Simulation summary

formula & space group & system & method & remark & result \\
\hline
Mo5Si3 (molybdenum silicide) & I4/mcm & Si monovacancy, Wyckoff site with multiplicity 8 and point symmetry m.2m & r2SCAN + dilute-defect thermodynamics with r2SCAN vibrations & this method missed its lab check on diffusion in compounds & log₁₀ of the thermal-equilibrium defect concentration per lattice site at 400 °C at exact stoichiometry -16.1; base-10 logarithm of the equilibrium number of defects per lattice site at 400 °C in off-stoichiometric material with 0.2 at.% excess molybdenum -12.1; base-10 logarithm of the equilibrium number of defects per lattice site at 400 °C in off-stoichiometric material with 0.2 at.% excess silicon -20.6 \\
gaseous TiMe⁻ & - & triplet, anion of: methyltitanium & ωB97X-D3(BJ) & - & zero-point energy EZP 0.876 eV; lowest vibrational frequency in the harmonic approximation 366 cm⁻¹; highest harmonic vibrational frequency 3024 cm⁻¹ \\
an isolated pair of neutral Ge and Zr atoms & - & lowest electronic state found, head-on collision, by centre-of-mass energy & scalar-relativistic MP2 & not checked against measurements & r_min(E = 1 eV) 1.857 Å; r_min(E = 3 eV) 1.764 Å; r_min(E = 10 eV) 1.598 Å; r_min(E = 100 eV) 1.092 Å; r_min(E = 300 eV) 0.841 Å; r_min(E = 1000 eV) 0.615 Å \\
gas-phase dissociative electron attachment e⁻ + tBuSH → StBu + H⁻ & - & parent molecule: tert-butanethiol & CCSD(T)//ωB97X-D3(BJ) & not checked against measurements & 0 K thermochemical threshold energy 3.00 eV \\